Simulation summary

| Compound | Space group | Case | Method | Remark | Result |
|---|---|---|---|---|---|
| HfTaNb | P3m1 | neutral Nb-on-Ta antisite, 27-atom cell | r²SCAN+SOC | - | DOS near E_F (about ±0.4 eV) 1.231 states/eV per atom |
| cubic Ta3Ga2N (001) | P4132 | 3.5 Å slab | r²SCAN+rVV10 | - | specific surface energy 2.74 J/m2 |
| tetragonal MnFeSi2 | P4/mmm | Mn_{Si}⁰, 32-atom supercell, elemental reference states | r2SCAN | doubtful: the cells may be in different spin or electronic states, so their differences needn't come from the stated change | formation enthalpy -0.36 eV |
| monoclinic Tl3Sb2AsTe6 | C2/m | - | SOGGA | - | mean atomic volume 30.7 Å^3/atom |
| HfZrCTe | P-3m1 | neutral C vacancy (next to 6 Zr), 32-atom cell, from the pure elements | HSE06 | doubtful: it includes the strain energy of another functional's geometry | formation enthalpy 3.13 eV |
| anorpiment (As2S3) | - | Pb_{As} (site 1 of 4), substituted fraction x = 1/16 | MS-B86bl | doubtful: it includes the strain energy of another functional's geometry | substitution energy E_sub 0.62 eV |
| monoclinic Cd3S2Se (010) | Cc | 3.6 Å slab | BLYP+D3 | doubtful: it includes the strain energy of another functional's geometry | specific surface energy 0.51 J/m2 |
| monoclinic Ba3WO6 | C2/m | - | r2SCAN | - | hole effective mass m_h* harmonically averaged over directions 1.881 m0 |
| monoclinic Sr8Te5Se | C2/m | - | PET-OMAD-S (machine-learned potential) | - | S-wave velocity of the polycrystalline material 1.894 km/s; Debye temperature (elastic) 185.0 K |
| orthorhombic Ca2RuIrSn4 | Amm2 | Sr_{Ca} (next to 3 Ir and 10 Sn), substituted fraction x = 1/8 | PBEsol | - | DOS near E_F (about ±0.4 eV) 0.469 states/eV per atom |
| hexagonal Ru2CoNi (11-20) | P-6m2 | 5.2 Å slab | PBEsol | - | DOS near E_F (about ±0.2 eV) 1.560 states/eV per atom; spin polarisation in the vicinity of the Fermi level -7.65 %; largest atomic spin magnetic moment 1.581 Bohr magnetons |
| orthorhombic Sr2CeO4 | Pbam | - | PBEsol | - | enthalpy of formation -3.14 eV atom⁻¹ |